formula; space group; system; method; remark; result
Ca₂SnGeCl₈; P1̄; -; rVV10; -; V/N 27.7 Å³/atom
copper germanide; Pm3̄m; -; r²SCAN; -; V/N 12.4 Å³/atom
Hf₄GeC₃; Pm3̄m; -; PET-OMAD-S (machine-learned potential); -; "shear sound speed (polycrystalline) 3.111 km/s; Debye characteristic temperature from elastic data 427.2 K"
BaLi2AlS4; I222; -; PBEsol+D3(BJ); -; N(E) within ~0.2 eV of E_F 1.008 states/eV per atom
TiHfCAs; P6̄m2; -; PET-OMat-S (machine-learned potential); -; formation enthalpy -0.95 eV atom⁻¹
TaZr4Zn3; P4/mmm; -; r²SCAN; -; V/N 19.0 Å³/atom
PdAlTe₄; C2/m; biaxially strained by -2.4% in the (001) plane; PET-OMAD-S (machine-learned potential); without LO-TO splitting; ω_max(Γ) 298 cm⁻¹
Al₃PAs₂; P3m1; +2% [11̄00] uniaxial strain; r²SCAN; -; "E_strained − E_unstrained 3.394 meV atom⁻¹; uniaxial normal stress (compression negative) 2.483 GPa"